| formula | symmetry | case | method | remark | result |
|---|---|---|---|---|---|
| amorphous phase of In-Ga-Zn-O with 1:2:1 cation stoichiometry | - | O atom (bonded to 1 In, 2 Ga and 1 Zn; 3.22 Å from the defect) at interstitial H (charge -1; as H on metal; nearest metals Ga at 1.6 Å, Ga at 2.7 Å, Ga at 2.9 Å, Zn at 3.2 Å and Zn at 3.4 Å) | LAK on r²SCAN geometries | such values missed their lab check; a learned potential made the glass; usually not the lowest form at this charge | NQCC C_Q for ¹⁷O 1.79 MHz |
| Ru(0001)-(2×2) with 0.25 ML of O in hcp sites | - | surface Ru atom (bonded to 9 Ru, and to W of the adsorbate; 1.3 Å below the adsorbate-free surface's top heavy atom) beside reacted WCl6 (split into Cl4W (on O and Ru) and 2 × Cl (on Ru)), areal coverage of 0.99 per square nanometer | r²SCAN on r²SCAN+rVV10 geometries | other products may be lower | Bader effective charge of ruthenium in the ground state -0.07 e; Ru Bader charge (core-hole state, incl. hole charge) -0.37 e |
| AlN(10-10), with one NH2 on each top Al and one H on each top N | - | reaction N-H* + AlH3(NEtMe2) → N-AlH2(NEtMe2)* + H2 (first ligand exchange), 0.93 nm² cell | r²SCAN+rVV10 | - | ΔZPE (adsorbed reactants → transition state) -0.13 eV; ΔZPE (separated reactants → transition state) -0.06 eV; zero-point correction to the adsorption energy of the unreacted molecule 0.08 eV; vibrational zero-point energy of the separated products relative to the separated reactants -0.15 eV |
| Si(100)-(2×1), with one F on each dimer atom | - | etch step (*Si)2SiF2 + Cl2(g) → (*Si)SiClF2 + *SiCl (Cl2 breaking the Si-Si back bond; once the site has reacted with 1 F2), 1.18 nm² cell | HSE06-D3(BJ)//r²SCAN+rVV10 with a CCSD(T) cluster correction | not checked against measurements | reactant adsorption energy (negative if bound) -0.21 eV |
| OH-terminated α-cristobalite SiO2(101) with 4.9 single Si-OH groups per nm² | - | band of the Si-O stretch of OH bonded to Si (mixed with the motion of the slab's own bonds; bend of OH bonded to Si; the higher in wavenumber of 2 such; 6 modes per cell) at the reacting site before the step O-MoOCl3* + NH3 → O-MoOCl2(NH2)* + HCl (earlier: MoOCl4 binds at O-H and loses Cl as HCl), 1.6 nm² per periodic cell | PBEsol | - | mean bond length ⟨r⟩ of the stretching bonds 1.630 Å |
| surface reaction SiH3N(CH3)2_ad → SiH2N(CH3)2_ad + H_ad on Si-terminated TaSi2(10-12) in the presence of 7.9 coadsorbed Cl per nm² | - | slab cell with a surface area of 1.53 nm² | RPBE//rev-vdW-DF2 | the layer has a lower arrangement that the search missed; the surface itself rearranges; the layer rearranges into a higher form than its reference, and a lower one may exist; may include a further rebuilding of the surface; any barrier to entering the layer is left out | ETS relative to the gas-phase reactant 1.30 eV |
| the aqueous cleavage of the Si-O bond of Si(OSiH3)(OH)F-OSiH3 (a cluster model of SiO2) by H2F3⁻ | - | 3 further explicit waters, etchant at 1 mol/L, associative path | r²SCAN-D4/SMD//B3LYP-D4 | this method missed its lab check; the change with temperature is unreliable | log10 k (Eyring, per bond, k in s⁻¹, 80 °C, 1 M etchant) 6.6 |
| amorphous Ga-Zn oxide (Ga:Zn = 1:2) | - | Zn atom (bonded to 4 O; 3.90 Å from the defect) at an O vacancy (charge +2; the missing O was bonded to 1 Ga and 2 Zn; nearest metals Ga at 1.9 Å, Zn at 2.6 Å, Zn at 3.0 Å, Ga at 3.0 Å and Zn at 3.6 Å) | r2SCAN | not checked against measurements; a learned potential made the glass; without the cell's charged background, about 0.2 eV higher per unit of positive charge; with the core hole its sign may differ | initial-state contribution to the Zn 1s binding energy shift from the average over Zn atoms in the defect-free film -0.41 eV; initial-state ΔBE(Zn 1s) vs. the same atom without the defect 0.09 eV |
| gaseous In(allyl) | - | name: (allyl)indium | G0W0@ωB97X-D3(BJ)//ωB97X-D3(BJ) | not checked against measurements; a structure keeps a stray imaginary mode | binding energy of occupied level 8, counted from the highest, with levels of like energy grouped 18.3 eV; binding energy of occupied level 9, counted from the highest, with levels of like energy grouped 21.3 eV; binding energy of occupied level 10, counted from the highest, with levels of like energy grouped 23.8 eV; binding energy of occupied level 11, counted from the highest, with levels of like energy grouped 25.0 eV |
| clean anatase TiO2(101) | - | C atom (bonded to N and 2 C; C-N 1.35 Å, C-C 1.40 to 1.41 Å) of intact adsorbed benzotriazole, areal coverage of 0.86 per square nanometer | r²SCAN ΔSCF on r²SCAN+rVV10 geometries | not checked against measurements | core-level C 1s binding-energy shift (relative to C bonded to N and 2 C in gaseous benzotriazole, 1.36, 1.39 and 1.41 Å from its heavy neighbours) -0.30 eV; initial-state part of the C 1s shift (relative to C bonded to N and 2 C in gaseous benzotriazole, 1.36, 1.39 and 1.41 Å from its heavy neighbours) 0.77 eV; final-state (screening) part of the C 1s shift (relative to C bonded to N and 2 C in gaseous benzotriazole, 1.36, 1.39 and 1.41 Å from its heavy neighbours) -1.07 eV |
| hydroxylated α-Al2O3(0001) surface with 15.3 bridging OH groups per nm² | - | band of the antisymmetric C-H stretch of CH3 bonded to C (mixed with the C-H stretch of CH2 bonded to two C; 2 modes per cell) at the reacting site after the step O-H* + Si(nPr)Cl3 → O-Si(nPr)Cl2* + HCl, 1.4 nm² per periodic cell | r²SCAN+rVV10 | the product may have lower forms | mean bond length ⟨r⟩ of the stretching bonds 1.096 Å; Cartesian interatomic force constant along the bond 29.1 eV/Å²; assigned motion's contribution to the vibrational band 72 % |
| low-density non-crystalline InGaZnO4 (mass density 5.24 g/cm³) | - | O atom (neighbours Zn at 1.90 Å (which has 4 O), Ga at 1.92 Å (4 O), Zn at 2.02 Å (4 O), Zn at 2.04 Å (4 O)), pristine, quenched model 7, 1 eV broadening, energies calibrated against the measured ZnO peak | LAK with a full core hole on r²SCAN geometries | such values missed their lab check; a learned potential made the glass | O K-edge absorption threshold (taken at a cross-section of 0.25 Mb) 532.60 eV; O K-edge XAS centroid (528–548 eV) 538.64 eV; photon energy at the only peak of the oxygen K-edge X-ray absorption spectrum 535.8 eV |
| bilayer of GaSe-type GaInSe2 (Se-Ga-In-Se from the bottom) on GaSe-type GaInSe2 (Se-In-Ga-Se from the bottom) in AbbA CbbC stacking | - | site letters run upward through the stack, cations lowercase and anions uppercase | HSE06-D3(BJ) on r²SCAN+rVV10 geometries | not checked against measurements; sensitive to the layer spacing, which this method didn't relax | ΔE relative to AbbA BaaB stacking -11.09 meV per unit cell |
| the reaction Si3H8* → SiH3SiH2SiH2* + H* on Si-terminated CoSi2(111) precovered with 1.8 PF3 per nm² | - | 1.12 nm² cell | RPBE//rev-vdW-DF2 | the reactant is unbound in this method, so this means little | ETS − EIS, with the adsorbed reactant as initial state 0.71 eV |
| •Ga≡N3 defect near the interface of SiO2 on polar-face Al0.25Ga0.75N | - | 0.6 Å into the Al0.25Ga0.75N from interface 1, the metal face, (0001), of Al0.25Ga0.75N against SiO2, total charge 0, reaction: Ga• + H2O → Ga-OH + H | LC-ωPBE | one path at one site in one model; the released atom ends up bonded, not free; the end is hardly a minimum; the products have a lower arrangement; not checked against measurements | EFS relative to neutral DB + H2O(g) -0.30 eV |
| Ir single adatom on one-layer WSe2, 3% biaxial stretch | - | - | transition-state theory on r²SCAN+rVV10 | this method missed its lab check on barriers | rate constant k_hop(25 °C) per path, easiest direction 3.5e-09 s⁻¹; rate constant k_hop(100 °C) per path, easiest direction 7.6e-05 s⁻¹; rate constant k_hop(250 °C) per path, easiest direction 6.6 s⁻¹; rate constant k_hop(400 °C) per path, easiest direction 3600 s⁻¹ |
| Mo3Si | Pm-3n | randomly placed F atoms on Mo sites, 6.2 per 100 lattice sites, or 8% of the Mo sites | r²SCAN on PBEsol geometries | many defects may have changed form on relaxing | density of states at the Fermi level 0.48 states/(eV atom) |
| glassy Y2O3 | - | one Ar atom, most stable site in a single supercell, center 1.84 Å from the nearest unperturbed host atom, shortest guest–host distance d(Ar–O) = 2.61 Å | PBE0-D3(BJ) on r²SCAN+rVV10 geometries | not checked against measurements; a learned potential made the glass; bonds of the glass change | incorporation energy E_inc (free-gas reference, negative means bound) 0.96 eV |
| ZrO2 (polar orthorhombic Pca2₁) doped with Y on 12.5% of the cation sublattice and charge-balanced by vacancies on 3.12% of O sites | - | on a (111) polar-phase template at +2% epitaxial strain, in its own energetically favored orientation, one Zr28Y4O62 quasirandom configuration | HSE06 on r²SCAN+rVV10 geometries | not checked against measurements; the polar phase is strongly distorted; a more distorted form of the stress-free polar phase is lower; the best-oriented polar phase is strongly distorted | energy relative to the polar o-phase (Pca2_1) film 0.0 meV per formula unit |
| Co in place of one Cu atom in the top plane of the Cu(111) surface | - | - | r²SCAN+rVV10 on rescaled rev-vdW-DF2 geometries | the same calculation in rev-vdW-DF2 missed its lab check on pure metals | substitution energy E_sub (Co from FM bulk Co, Cu to bulk Cu) 0.84 eV |
| gaseous GeCl3(OiPr) | - | name: trichloro(isopropoxy)germane | binary-encounter-Bethe (BEB) theory on G0W0 levels//ωB97X-D3(BJ) | not checked against measurements | electron ionization (EI) cross-section peak energy 73 eV |
| rhombohedral YOF | R-3m | Ir on Y's site | HSE06 | - | zero-phonon line for electron capture in charge state 0 3.52 eV; relaxation energy for electron capture in charge state 0 1.27 eV; avg. phonon energy (e⁻ capture at q = 0) 76 meV; lower-bound Huang-Rhys factor for capture of an electron by the defect with charge 0 16.6; classical energy barrier to non-radiative electron capture by the defect in charge state 0 1.00 eV; Eem (radiative e⁻ capture, initial charge 0) 2.25 eV |
| IrSi | Pnma | Cl migration by the interstitial mechanism, in the slowest direction, along [100] | r²SCAN+rVV10 + harmonic transition-state theory on rescaled r²SCAN geometries and vibrations | not checked against measurements; the small cell strains the interstitial, raising its energy; the small cell strains the saddle, raising its energy; most of the impurity would be trapped at vacancies, so a measured diffusivity would be lower | common logarithm of the diffusion constant in m² s⁻¹ at 100 °C -23.8; common logarithm of the diffusion constant in m² s⁻¹ at 400 °C -16.2; common logarithm of the diffusion constant in m² s⁻¹ at 800 °C -12.7; activation energy for diffusion from the Arrhenius slope at 400 °C 1.26 eV; log10 of the diffusion pre-exponential factor D0 (m²/s) at 400 °C -6.8 |
| Br/graphene (one Br atom, pristine free-standing sheet) | - | where it comes down on the surface | r²SCAN+rVV10 | - | distance d from the membrane midplane 3.10 Å; Bader net charge Q_Br -0.44 e; atomic magnetic moment of Br, integrated over the PAW sphere 0.34 μ_B; minimum Br(guest)–C(sheet) distance 3.10 Å; displacement of the most displaced sheet atom 0.03 Å |